At the PBEsol level, a neutral C interstitial in NbIr7 (space group Fm-3m) (32-atom cell, Ir-rich) shows a defect formation energy of 1.99 eV.
At the BEEF-vdW level, a neutral S vacancy (next to 1 Mn and 2 Sn) in SnMn$_2$S$_6$ (space group C2/m) (27-atom supercell, elemental reference states) (remark: doubtful: it includes the strain energy of another functional's geometry) shows a defect formation energy of 1.14 eV.
According to PET-MAD-S 1.6 (machine-learned potential), neutral antisite Te on the S sublattice in ScLa$_2$Te$_2$S$_2$ (space group I4/mmm) (35-atom supercell, elemental reference states) has a defect formation energy of 2.51 eV.
According to PET-OMAD-S (machine-learned potential), a neutral Ti interstitial in AlNbTiN (space group P$\bar{6}$m2) (32-atom supercell, elemental reference states) has a defect formation energy of 3.40 eV.
According to rVV10, a neutral Br vacancy (site 2 of 2) in TlWOBr$_4$ (space group C2/m) (28-atom supercell, elemental reference states) (remark: doubtful: the cell isn't fully relaxed) has a defect formation energy of 2.51 eV.
According to PBEsol, a neutral Pd vacancy in Ni$_9$Pd$_2$Co (space group P4/mmm) (48-atom supercell, elemental reference states) has a defect formation energy of 1.74 eV.
At the optB86b-vdW level, a neutral P interstitial in Ni$_3$RuY$_2$P$_4$ (space group P$\bar{4}$m2) (30-atom supercell, elemental reference states) (remark: doubtful: it includes the strain energy of another functional's geometry) shows a defect formation energy of 3.22 eV.
According to r2SCAN+D3(BJ), a neutral H vacancy (site 1 of 3) in Be$_2$H$_3$BO$_5$ (space group P1) (33-atom supercell, elemental reference states) has a defect formation energy of 3.36 eV.
At the r2SCAN+SOC level, neutral antisite Zr on the Hf sublattice in RhRuZrHf (space group F$\bar{4}$3m) (32-atom supercell, elemental reference states) (remark: doubtful: it includes the strain energy of another functional's geometry) shows a defect formation energy of 0.21 eV.
At the LDA level, a neutral Se vacancy (4-fold site) in InCo$_4$Se$_8$ (space group F$\bar{4}$3m) (26-atom supercell, elemental reference states) (remark: doubtful: it includes the strain energy of another functional's geometry) shows a defect formation energy of 1.87 eV.
According to SevenNet-l3i5 (machine-learned potential), a neutral Ba interstitial in SrBaGeO$_4$ (space group P2$_1$/m) (28-atom supercell, elemental reference states) has a defect formation energy of 0.98 eV.
According to r²SCAN, a neutral Al vacancy in Na$_2$H$_4$AlO$_4$Cl (space group P4/nmm) (48-atom supercell, elemental reference states) (remark: doubtful: the cell isn't fully relaxed) has a defect formation energy of 9.28 eV.
At the r²SCAN level, neutral antisite Zr on the Rh sublattice (site 4 of 5) in Rh$_{12}$Zr$_3$Sc (space group P4/mmm) (32-atom supercell, elemental reference states) shows a defect formation energy of -0.36 eV.
At the TM level, a neutral Bi vacancy (site 2 of 2) in FeBi$_2$TiO$_6$ (space group R3) (30-atom supercell, elemental reference states) (remark: doubtful: it includes the strain energy of another functional's geometry) shows a defect formation energy of 2.47 eV.
At the LDA level, a neutral Se vacancy (site 1 of 2) in RbCrSe2 (space group R3m) (28-atom cell, from the pure elements) (remark: doubtful: it includes the strain energy of another functional's geometry) shows a defect formation energy of 3.27 eV.
According to PET-OMat-S (machine-learned potential), a neutral Al interstitial in ordered In$_{0.875}$Al$_{0.125}$Sb (space group Amm2) (32-atom supercell, elemental reference states) has a defect formation energy of 1.49 eV.